DFT results

Task: estimate the BEEF-vdW on rev-vdW-DF2 geometries result for an ordered monolayer of the amine C6H7N (R-NH2 → RNH2*, R = phenyl) on bare Cu(111) (4.55 molecules per nm², 2 per cell) (remark: this kind of calculation missed its lab check; such changes were mostly too negative; not every molecule is bonded to the surface).
Answer: change in work function on coating -1.33 eV